First-principles data

At the LDA level, a substitutional Re impurity at the Ge site in β-MoGe2 (I4/mmm) (1 in every 18 substituted) (remark: doubtful: it includes the strain energy of another functional's geometry) shows a substitutional energy of 2.92 eV.

At the MACE-MPA-0 (machine-learned potential) level, Hf substituting for La in LaPdZn (P31m) (1 in 9) shows a substitutional energy of 0.91 eV.

According to LDA, orthorhombic Ca2 Mg1 Pd2(100) surface (Immm) (thickness t = 10.8 Å) has a work function φ of 3.39 eV.

According to HSE06, Se substituting for Bi in rhombohedral Bi2Te3 (R-3m) (1 in 14) (remark: doubtful: it includes the strain energy of another functional's geometry) has a substitutional energy of 2.02 eV.

At the LDA level, the (110) surface of NbNi2Sn (Fm-3m) (10.8 Å film) shows a work function φ of 4.80 eV.

At the revTPSS level, hexagonal S4 V3 (P6_3/m) (remark: doubtful: it includes the strain energy of another functional's geometry) shows a formation energy per atom of -1.06 eV per atom.

At the LDA level, monoclinic Co3 Fe1 N8 Sr4 (Cm) shows a DOS near E_F (about ±0.4 eV) of 0.620 states/eV per atom.

At the r²SCAN level, rhombohedral Cd2 S3 Te1 Zn2 (R3m) shows a mean atomic volume of 24.5 Å3/atom.

At the PBEsol level, a neutral vacant S site in rhombohedral Pd3 S2 Tl2 (R-3m) (28-atom supercell, referenced to the pure elements) shows a formation energy E_f of 2.16 eV.

According to PET-OMat-S (machine-learned potential), Cl substituting for S in a sheet of MoSSe (1 in 12) has a substitutional energy of 0.28 eV.

At the MS-B86bl level, triclinic Ag2 Au3 In2 (P-1) (remark: doubtful: it includes the strain energy of another functional's geometry) shows a formation energy per atom of -0.13 eV per atom.

According to PBEsol, monoclinic Ba5 Ca1 O6 (C2/m) has a mean atomic volume of 19.4 Å3/atom.